{"compound": "H/Si(110) (H-capped everywhere but the reacting site)", "system": "band of the Si-H stretch of SiH3 bonded to Si (one mode per cell) at the reacting site after the step SiH3Cl(g) → SiH3* + Cl* (at two bonded surface atoms (bare Si and bare Si)), A_cell = 1.3 nm²", "method": "rev-vdW-DF2", "remark": "not checked against measurements; the product may have lower forms", "IR intensity per cell with the field normal to the surface [km/mol]": 0.0}